First-principles data

anatase HfO2 [I41/amd] was studied in LDA, where its total energy with respect to the Pca21 structure equals 75.71 meV atom⁻¹.
cubic zirconium dioxide was studied in SevenNet-0 (machine-learned potential), where its total energy with respect to the Pca21 structure equals 43.09 meV atom⁻¹.